Calculated properties

AuCu3 contact to InGaAs2(001) by r²SCAN -> interface energy per unit area 0.86 J m⁻²
PtS(110) covered by ZrS2(0001) by r2SCAN+rVV10 -> work of interfacial separation 0.52 J m⁻², shortest interfacial contact distance 2.40 Å, interfacial dipole energy -0.50 eV